Computed values

## HgMn2O4 [#70]
PBE+U results
E_form: -1.61 eV per atom

## NaPb [Pm-3m]
DFT (r2SCAN) results
E_form: -0.21 eV per atom
measured: NaPb (I41/acd): formation enthalpy = -11 kcal/mol, or -0.239 eV/atom (298 K)

## Mg3NF3 [#221]
DFT (LDA) results
E_form: -2.72 eV per atom

## orthorhombic nickel germanide
MACE-MPA-0 (machine-learned potential) results
E_form: -0.31 eV per atom

## AgLiTa2S6 [Cmmm]
DFT-PBEsol results
E_form: -0.70 eV per atom

## Bi3SbSeTe5 [#8]
PBEsol+D3 results
remark: doubtful: it includes the strain energy of another functional's geometry
E_form: -0.20 eV per atom

## La2PtSnO6 [#148]
SevenNet-0 (machine-learned potential) results
E_form: -2.17 eV per atom

## Au3TaSe2Te2 [#35]
DFT-PBEsol results
E_form: -0.24 eV per atom

## Cd3Ga2SnO8 [#8]
PBE+D3(BJ) results
remark: doubtful: it includes the strain energy of another functional's geometry
E_form: -1.44 eV per atom

## Al2Sc3N5 [#12]
MACE-MPA-0 (machine-learned potential) results
E_form: -1.57 eV per atom

## CrPd2NiB2 [C222]
DFT-PBE results
E_form: 0.00 eV per atom

## Co2AgAl [#225]
PET-OMat-S (machine-learned potential) results
E_form: 0.08 eV per atom